{"formula": "Cu2MnSn3S8", "sg": "No. 166", "xc": "r2SCAN meta-GGA", "⟨V_Bader⟩(Cu) [Å3]": 14.6, "⟨V_Bader⟩(Mn) [Å3]": 11.1, "⟨V_Bader⟩(Sn) [Å3]": 14.8, "⟨V_Bader⟩(S) [Å3]": 24.9}
{"formula": "NiPd6Ga2", "sg": "No. 69", "xc": "r2SCAN meta-GGA", "⟨V_Bader⟩(Ni) [Å3]": 10.8, "⟨V_Bader⟩(Pd) [Å3]": 15.9, "⟨V_Bader⟩(Ga) [Å3]": 10.9}
{"formula": "ordered CoTe0.5Se1.5", "sg": "No. 12", "xc": "r2SCAN+rVV10", "⟨V_Bader⟩(Co) [Å3]": 10.6, "⟨V_Bader⟩(Te) [Å3]": 25.5, "⟨V_Bader⟩(Se) [Å3]": 22.4}
{"formula": "Pd4Pt2Cu3", "sg": "C2/m", "xc": "r2SCAN meta-GGA", "⟨V_Bader⟩(Pd) [Å3]": 15.1, "⟨V_Bader⟩(Pt) [Å3]": 16.7, "⟨V_Bader⟩(Cu) [Å3]": 10.6}
{"formula": "Ag6InSb", "sg": "No. 25", "xc": "r2SCAN meta-GGA", "⟨V_Bader⟩(Ag) [Å3]": 18.2, "⟨V_Bader⟩(In) [Å3]": 19.0, "⟨V_Bader⟩(Sb) [Å3]": 22.9}
{"formula": "MnHf4N5", "sg": "No. 87", "xc": "r2SCAN meta-GGA", "⟨V_Bader⟩(Mn) [Å3]": 9.5, "⟨V_Bader⟩(Hf) [Å3]": 10.9, "⟨V_Bader⟩(N) [Å3]": 12.3}
{"formula": "CsMnAcBr6", "sg": "No. 163", "xc": "r2SCAN+U+rVV10", "⟨V_Bader⟩(Cs) [Å3]": 40.4, "⟨V_Bader⟩(Mn) [Å3]": 12.5, "⟨V_Bader⟩(Ac) [Å3]": 25.9, "⟨V_Bader⟩(Br) [Å3]": 43.0}
{"formula": "ZnAlON", "sg": "Pca21", "xc": "r2SCAN meta-GGA", "⟨V_Bader⟩(Zn) [Å3]": 12.0, "⟨V_Bader⟩(Al) [Å3]": 3.7, "⟨V_Bader⟩(O) [Å3]": 16.1, "⟨V_Bader⟩(N) [Å3]": 16.2}
{"formula": "C16H13ClO2", "sg": "No. 4", "xc": "r2SCAN+rVV10", "⟨V_Bader⟩(C) [Å3]": 10.3, "⟨V_Bader⟩(H) [Å3]": 6.2, "⟨V_Bader⟩(O) [Å3]": 14.6, "⟨V_Bader⟩(Cl) [Å3]": 31.1}
{"formula": "CaCeO2Te", "sg": "No. 107", "xc": "r2SCAN meta-GGA", "⟨V_Bader⟩(Ca) [Å3]": 12.9, "⟨V_Bader⟩(Ce) [Å3]": 17.8, "⟨V_Bader⟩(O) [Å3]": 13.4, "⟨V_Bader⟩(Te) [Å3]": 42.3}
{"formula": "ScMg2In", "sg": "No. 38", "xc": "r2SCAN meta-GGA", "⟨V_Bader⟩(Sc) [Å3]": 15.1, "⟨V_Bader⟩(Mg) [Å3]": 15.0, "⟨V_Bader⟩(In) [Å3]": 44.1}
{"formula": "RbBeInCl4", "sg": "No. 11", "xc": "r2SCAN+rVV10", "⟨V_Bader⟩(Rb) [Å3]": 26.3, "⟨V_Bader⟩(Be) [Å3]": 1.8, "⟨V_Bader⟩(In) [Å3]": 32.1, "⟨V_Bader⟩(Cl) [Å3]": 32.0}
{"formula": "Na2PbNpBr8", "sg": "No. 10", "xc": "r2SCAN+U", "⟨V_Bader⟩(Na) [Å3]": 10.2, "⟨V_Bader⟩(Pb) [Å3]": 26.1, "⟨V_Bader⟩(Np) [Å3]": 19.7, "⟨V_Bader⟩(Br) [Å3]": 42.7}
{"formula": "La4ZnGaN", "sg": "No. 63", "xc": "r2SCAN meta-GGA", "⟨V_Bader⟩(La) [Å3]": 26.3, "⟨V_Bader⟩(Zn) [Å3]": 35.8, "⟨V_Bader⟩(Ga) [Å3]": 38.4, "⟨V_Bader⟩(N) [Å3]": 15.2}
{"formula": "Ag5CuSe4", "sg": "Immm", "xc": "r2SCAN meta-GGA", "⟨V_Bader⟩(Ag) [Å3]": 20.2, "⟨V_Bader⟩(Cu) [Å3]": 12.6, "⟨V_Bader⟩(Se) [Å3]": 23.2}
{"formula": "Prussian blue analogue K2NiFe(CN)6", "xc": "r2SCAN meta-GGA", "⟨V_Bader⟩(K) [Å3]": 25.8, "⟨V_Bader⟩(Ni) [Å3]": 8.3, "⟨V_Bader⟩(Fe) [Å3]": 7.8, "⟨V_Bader⟩(C) [Å3]": 10.8, "⟨V_Bader⟩(N) [Å3]": 20.8}
{"formula": "Cu2ZnSi", "sg": "R3m", "xc": "r2SCAN meta-GGA", "⟨V_Bader⟩(Cu) [Å3]": 12.1, "⟨V_Bader⟩(Zn) [Å3]": 12.8, "⟨V_Bader⟩(Si) [Å3]": 12.8}
{"formula": "Ca3PdAg", "sg": "No. 14", "xc": "r2SCAN meta-GGA", "⟨V_Bader⟩(Ca) [Å3]": 17.3, "⟨V_Bader⟩(Pd) [Å3]": 42.7, "⟨V_Bader⟩(Ag) [Å3]": 46.0}
{"formula": "KGdPdO3", "sg": "C2/m", "xc": "r2SCAN meta-GGA", "⟨V_Bader⟩(K) [Å3]": 18.5, "⟨V_Bader⟩(Gd) [Å3]": 14.6, "⟨V_Bader⟩(Pd) [Å3]": 16.9, "⟨V_Bader⟩(O) [Å3]": 13.5}
{"formula": "ScCuSi", "sg": "No. 186", "xc": "r2SCAN meta-GGA", "⟨V_Bader⟩(Sc) [Å3]": 10.7, "⟨V_Bader⟩(Cu) [Å3]": 15.7, "⟨V_Bader⟩(Si) [Å3]": 20.5}
{"formula": "Na5Ga3F14", "sg": "P21/c", "xc": "r2SCAN meta-GGA", "⟨V_Bader⟩(Na) [Å3]": 8.6, "⟨V_Bader⟩(Ga) [Å3]": 6.4, "⟨V_Bader⟩(F) [Å3]": 14.7}
{"formula": "Rh2HfGa", "sg": "No. 139", "xc": "r2SCAN meta-GGA", "⟨V_Bader⟩(Rh) [Å3]": 18.1, "⟨V_Bader⟩(Hf) [Å3]": 12.1, "⟨V_Bader⟩(Ga) [Å3]": 12.9}
{"formula": "silicon (Si)", "sg": "No. 11", "xc": "r2SCAN meta-GGA", "⟨V_Bader⟩(Si) [Å3]": 20.6}
{"formula": "Ti5TaIn2", "sg": "No. 139", "xc": "r2SCAN meta-GGA", "⟨V_Bader⟩(Ti) [Å3]": 13.6, "⟨V_Bader⟩(Ta) [Å3]": 27.2, "⟨V_Bader⟩(In) [Å3]": 25.4}
{"formula": "C8H12N2S2Zn2", "sg": "No. 36", "xc": "r2SCAN+rVV10", "⟨V_Bader⟩(N) [Å3]": 12.9, "⟨V_Bader⟩(H) [Å3]": 5.1, "⟨V_Bader⟩(Zn) [Å3]": 12.8, "⟨V_Bader⟩(C) [Å3]": 9.5, "⟨V_Bader⟩(S) [Å3]": 28.3}
{"formula": "Rb3Na2CuF9", "sg": "No. 164", "xc": "r2SCAN meta-GGA", "⟨V_Bader⟩(Rb) [Å3]": 23.8, "⟨V_Bader⟩(Na) [Å3]": 7.5, "⟨V_Bader⟩(Cu) [Å3]": 6.8, "⟨V_Bader⟩(F) [Å3]": 14.9}
{"formula": "Zr3Ni", "sg": "Pnma", "xc": "r2SCAN meta-GGA", "⟨V_Bader⟩(Zr) [Å3]": 19.8, "⟨V_Bader⟩(Ni) [Å3]": 21.3}
{"formula": "Y11Mn12C18", "sg": "No. 217", "xc": "r2SCAN meta-GGA", "⟨V_Bader⟩(Y) [Å3]": 13.7, "⟨V_Bader⟩(Mn) [Å3]": 11.7, "⟨V_Bader⟩(C) [Å3]": 13.6}
{"formula": "Ta2Rh2Au", "sg": "No. 127", "xc": "r2SCAN meta-GGA", "⟨V_Bader⟩(Ta) [Å3]": 13.4, "⟨V_Bader⟩(Rh) [Å3]": 17.4, "⟨V_Bader⟩(Au) [Å3]": 20.7}
{"formula": "Mn2Ni3Al", "sg": "P-3m1", "xc": "r2SCAN meta-GGA", "⟨V_Bader⟩(Mn) [Å3]": 10.9, "⟨V_Bader⟩(Ni) [Å3]": 14.8, "⟨V_Bader⟩(Al) [Å3]": 6.5}
{"formula": "Y6ScIn2", "sg": "C2/m", "xc": "r2SCAN meta-GGA", "⟨V_Bader⟩(Y) [Å3]": 27.5, "⟨V_Bader⟩(Sc) [Å3]": 19.7, "⟨V_Bader⟩(In) [Å3]": 40.0}
{"formula": "Hg3GaBr", "sg": "No. 5", "xc": "r2SCAN+rVV10", "⟨V_Bader⟩(Hg) [Å3]": 28.2, "⟨V_Bader⟩(Ga) [Å3]": 16.7, "⟨V_Bader⟩(Br) [Å3]": 31.9}